DFT results

compound & space group & case & theory & remark & result & measured \\
\hline
Al₆PAs₅ & C222 & Zn-on-Al substitution (next to 3 As and 1 P), sublattice concentration 1/12 & HSE06 & - & theoretical widest gap near the Fermi level 1.703 eV; theoretical gap between filled and empty levels 0.000 eV & - \\
AgGaBr₂I₂ & P1 & - & HISS & - & theoretical widest gap near the Fermi level 4.154 eV; theoretical gap between filled and empty levels 4.154 eV & - \\
FrRb₂Br₃ & P3̄m1 & neutral vacancy on the Fr sublattice, 24 atoms per supercell & revTPSS & - & theoretical widest gap near the Fermi level 4.698 eV; theoretical gap between filled and empty levels 0.000 eV & - \\
La₄Cu₄O₄SSe₃ & P4mm & - & r²SCAN+D3(BJ)-ATM & - & theoretical widest gap near the Fermi level 1.855 eV; theoretical gap between filled and empty levels 1.855 eV & - \\
Cs₂ZrSe₃ & Cmcm & Hf-on-Zr substitution, sublattice concentration 1/4 & HISS & - & theoretical widest gap near the Fermi level 2.630 eV; theoretical gap between filled and empty levels 2.630 eV & - \\
Rb₂RhCo₂S₄ & Fmmm & - & vdW-DF-cx & - & theoretical widest gap near the Fermi level 0.354 eV; theoretical gap between filled and empty levels 0.354 eV & - \\
PbCO2Cl & C2/m & Te substituting for Cl, 1 in 8 & rVV10 & - & theoretical widest gap near the Fermi level 1.957 eV; theoretical gap between filled and empty levels 0.229 eV & - \\
NaHF₂ & Pnnm & - & HSE06 & - & theoretical widest gap near the Fermi level 9.371 eV; theoretical gap between filled and empty levels 9.371 eV & - \\
ordered Hf₀.₅Zr₀.₅GeO₄ & Pm & neutral vacancy on the O sublattice (site 1 of 8), 24 atoms per supercell & HSE06 & - & theoretical widest gap near the Fermi level 2.792 eV; theoretical gap between filled and empty levels 2.792 eV & - \\
In₄Ga₂PAs₅ & Pmm2 & Sb-on-As substitution (site 3 of 5), sublattice concentration 1/10 & HSE06 & - & theoretical widest gap near the Fermi level 0.554 eV; theoretical gap between filled and empty levels 0.554 eV & - \\
ordered Cd₀.₂₅Hg₀.₇₅S₀.₂₅Te₀.₇₅ & Amm2 & Zn-on-Cd substitution, sublattice concentration 1/4 & PBEsol0 & doubtful & theoretical widest gap near the Fermi level 0.594 eV; theoretical gap between filled and empty levels 0.594 eV & - \\
BiCrO₃ & Pnma & Sn-on-Bi substitution, sublattice concentration 1/8 & PBEsol & not the ground state; doubtful & theoretical widest gap near the Fermi level 0.498 eV & undoped BiCrO3 (C2/c): band gap = 2.7 eV (approximate value) \\